Simulation summary

BaSrN2Cl (P-1) | r2SCAN+D3(BJ)-ATM | E_form -1.46 eV/atom